DFT results

[r2SCAN meta-GGA] InGaZnO4 in P2/m, Sn on In's site next to Zn on Ga's site, Ga and Zn ordered in rows, charge 0, on the In site with 6 O at 2.17 to 2.23 Å (remark: such values missed their lab check, which had only other elements): initial-state Zn 2p BE shift vs. pristine bulk (one atom, 1.8 Å from defect center) = -0.26 eV, initial-state Ga 2p BE shift vs. pristine bulk (one atom, 3.8 Å from defect center) = -0.17 eV, initial-state Ga 2p BE shift vs. pristine bulk (one atom, 4.1 Å from defect center) = -0.34 eV, mean initial-state Zn 2p binding energy shift of 2 atoms at 4.8 Å from the defect centre, relative to the pristine crystal = -0.29 eV
[r2SCAN meta-GGA] wurtzite ZnO, zinc–oxygen divacancy, net charge 0 e (remark: such values missed their lab check, which had only other elements): mean initial-state Zn 2p binding energy shift of 2 atoms at 4.0 Å from the defect centre, relative to the pristine crystal = -0.43 eV